Simulation summary

When Li₃NaO₅W (001) [No. 2] is calculated with DFT-r2SCAN, the surface energy is 0.63 J/m2. When Fe₄NaPt₂ (100) [No. 136] is calculated with DFT-r2SCAN, the work function is 3.25 eV.